Computed values

monoclinic CsKCoBr4 [P21/m, #11]
functional: r2SCAN+U+rVV10 shifted to the HSE06 gap
refractive index at 589 nm for light polarized almost perpendicular to the bc plane: 1.75
refractive index at 589 nm nearly normal to the ac plane: 1.76
589 nm refractive index for polarization 10° off the c-axis: 1.77

wurtzite-stannite Cu2MgSiS4
functional: r2SCAN shifted to the HSE06 gap
n (E ∥ a, λ = 589 nm): 2.46
refractive index along the b axis at 589 nm: 2.52
c-axis refractive index at 589 nm: 2.53